{"compound": "Se3 Si1 Tl2", "space_group": "P-1", "method": "Boltzmann equation in r2SCAN+rVV10", "average relative linewidth ⟨Γ/ω⟩ at 300 K from the r2SCAN phonon Boltzmann equation [%]": 8.54}
{"compound": "Ca2Zn5Ge", "space_group": "Cmcm", "method": "DFT-r2SCAN", "E_f [eV atom⁻¹]": -0.37}
{"compound": "(20-1)-oriented Lu2 O7 V2 surface", "space_group": "C2/m", "method": "DFT-r2SCAN", "remark": "may be polar", "surface formation energy [J m-2]": 0.94}
{"compound": "Ba12Pt5Ag", "space_group": "C2/m", "method": "anisotropic Eliashberg theory in r2SCAN", "anisotropic Eliashberg Tc (r2SCAN) [K]": 0.0}
{"compound": "Al1 Er2 Fe3", "space_group": "R-3m", "method": "DFT-r2SCAN", "G-modulus [GPa]": 59, "Young's modulus [GPa]": 145}
{"compound": "Li1 O2 Ta1", "space_group": "P63/mmc", "method": "r2SCAN+rVV10", "net magnetization [μB/atom]": 0.00}
{"compound": "La2Pt3Ge", "space_group": "Pmm2", "method": "DFT-r2SCAN", "B0 [GPa]": 108}
{"compound": "Br1 Cl1 Fe1", "space_group": "P63mc", "method": "r2SCAN+rVV10", "density ρ [g/cc]": 4.11, "E_compound − E_competing phases [meV per atom]": 8, "E_coh per atom [eV atom⁻¹]": 3.47}
{"compound": "olivine-type LiScSiO4", "experiment": "bulk modulus 118 GPa (olivine, single crystal, 300 K, isothermal, K' fixed at 4, high-pressure X-ray diffraction)", "method": "r2SCAN, Reuss's bound at 300 K", "BR (300 K, r2SCAN) [GPa]": 107.7}
{"compound": "Al2 O5 V1", "space_group": "Cmcm", "method": "DFT-HSE06", "remark": "the magnetic order is undecided", "net magnetization [μB/atom]": 0.12}
{"compound": "ZrSnSe4", "space_group": "P-3m1", "method": "DFT-HSE06", "E_f [eV atom⁻¹]": -0.97}
{"compound": "(201)-oriented Gd1 La2 Si2 surface", "space_group": "P4/mbm", "method": "DFT-r2SCAN", "workfunction [eV]": 3.21}